Crystal  Symmetry  System  Functional  Remark  Defect formation enthalpy ΔH_f [eV]
In3IrRhTi3  P-6, #174  neutral Ti vacancy, vs. pure elements, 24 atoms/cell  TM  doubtful: it includes the strain energy of another functional's geometry  2.96
Ge3Y2  Immm, #71  neutral Y interstitial, 25-atom supercell, Y-rich conditions  hybrid DFT (HSE06)  doubtful: it includes the strain energy of another functional's geometry  2.13
AgCu4Ti3  Pmm2, #25  neutral Cu vacancy (next to 4 Ag, 6 Cu and 2 Ti), vs. pure elements, 32 atoms/cell  PET-OMat-S (machine-learned potential)  -  0.88
NbPd4  I4/m, #87  neutral Nb vacancy, 40-atom supercell, Nb-rich conditions  hybrid DFT (HSE06)  doubtful: it includes the strain energy of another functional's geometry  3.46
AgAu2CsSe2  C2/m, #12  neutral Se-on-Ag antisite, vs. pure elements, 36 atoms/cell  r2SCAN+D3(BJ)  doubtful: it includes the strain energy of another functional's geometry  1.29
ordered Ba0.5Sr0.5Al2O4  Imm2, #44  neutral Li at an interstitial site, vs. pure elements, 28 atoms/cell  SevenNet-l3i5 (machine-learned potential)  -  0.72
Ag4BiSn  F-43m, #216  neutral Ag vacancy, vs. pure elements, 24 atoms/cell  DFT (r2SCAN)  -  0.46
Ag15Pt  P-6m2, #187  neutral Ag vacancy (site 4 of 5), 32-atom supercell, Pt-rich conditions  PET-OMat-S (machine-learned potential)  -  0.70
As3In5S3  Pm, #6  neutral In vacancy (next to 3 As and 1 S), vs. pure elements, 33 atoms/cell  DFT (PBEsol)  -  3.09
TaWCN  P-6m2  neutral W vacancy (next to 6 C), 32-atom cell, from the pure elements  LAK  doubtful: it includes the strain energy of another functional's geometry  6.02
TaTiW2  P4mm, #99  neutral Ti vacancy, vs. pure elements, 32 atoms/cell  DFT (PBEsol)  -  3.49
ordered Zr0.25Ti0.75Pd3  P4/mmm, #123  neutral Pd vacancy (site 4 of 5), vs. pure elements, 32 atoms/cell  mBEEF  doubtful: it includes the strain energy of another functional's geometry  2.20